{"formula": "adsorbate-free (111) surface of CoSi₂ with Si/Co/Si as its top three atomic layers", "case": "surface Co atom (bonded to 7 Si, and to S of the adsorbate; 0.2 Å below the adsorbate-free surface's top heavy atom) beside intact adsorbed SOCl2, coverage = 0.91/nm2", "xc": "PBEsol ΔSCF on r²SCAN+rVV10 geometries", "remark": "its lab check passed, but had no case like this; at best metastable, as a reacted form is lower", "core-level Co 2p3/2 binding-energy shift (relative to the substrate's own line) [eV]": 0.11}
{"formula": "adsorbate-free Co (0001) facet", "case": "surface Co atom (bonded to 9 Co, and to O and C of the adsorbate; level with the adsorbate-free surface's top heavy atom; one of 2 alike) beside reacted Mo(CO)6 (split into C5MoO5 (on Co) and CO (on Co)), coverage = 1.19/nm2", "xc": "r²SCAN ΔSCF on r²SCAN+rVV10 geometries", "remark": "its lab check passed, but had no case like this; other products may be lower; about the mean of a spin-split line", "core-level Co 2p3/2 binding-energy shift (relative to the substrate's own line) [eV]": -0.12, "initial-state part of the Co 2p3/2 shift (relative to the substrate's own line) [eV]": -0.14, "final-state (screening) part of the Co 2p3/2 shift (relative to the substrate's own line) [eV]": 0.02}
{"formula": "bare RuAl(110)", "case": "Co atom (bonded to 5 C and Co) of intact adsorbed dicobalt hexacarbonyl tert-butylacetylene, coverage 1.00 per nm²", "xc": "PBEsol ΔSCF on r²SCAN+rVV10 geometries", "remark": "not checked against measurements; at best metastable, as a reacted form is lower; less sure for a transition metal in a compound", "core-level Co 2p3/2 binding-energy shift (relative to Co bonded to 5 C and Co in gaseous CCTBA, after adding the adsorbate-free surface's work function) [eV]": -2.01}
{"formula": "adsorbate-free Rh (111) facet", "case": "Co atom (in C10H10Co2O4; bonded to 4 C and H, and to 2 Rh of the surface) of reacted dicobalt hexacarbonyl tert-butylacetylene (split into C10H10Co2O4 (on Rh) and 2 × CO (on Rh)), coverage = 1.01/nm2", "xc": "r²SCAN ΔSCF on r²SCAN+rVV10 geometries", "remark": "not checked against measurements; other products may be lower; less sure for a transition metal in a compound", "core-level Co 2p3/2 binding-energy shift (relative to Co bonded to 5 C and Co in gaseous CCTBA, after adding the adsorbate-free surface's work function) [eV]": -2.87, "initial-state part of the Co 2p3/2 shift (relative to Co bonded to 5 C and Co in gaseous CCTBA, after adding the adsorbate-free surface's work function) [eV]": -0.64, "final-state (screening) part of the Co 2p3/2 shift (relative to Co bonded to 5 C and Co in gaseous CCTBA, after adding the adsorbate-free surface's work function) [eV]": -2.23}